DFT results

formula	system	method	remark	O-H stretching vibration wavenumber without anharmonic correction [1/cm]	O–H bond length [angstrom]	net Bader charge of H [e]
interstitial H in amorphous In-Ga-Zn-O with an In:Ga:Zn atomic ratio of 5:1:6	charge +1, hydroxyl O bonded to In at 2.15 and 2.20 Å and Zn at 2.27 Å, next O at 2.14 Å from H	DFT-r2SCAN	a learned potential made the glass; this method's wavenumbers just missed their lab check	3607	0.973	0.59
low-density amorphous InGaZnO4 (mass density 5.24 g/cm³) containing an H_i defect	charge +1, hydroxyl O bonded to Ga at 2.09 and 2.10 Å and Zn at 2.15 Å, next O at 2.16 Å from H	DFT-r2SCAN	a learned potential made the glass; this method's wavenumbers just missed their lab check	3666	0.968	0.57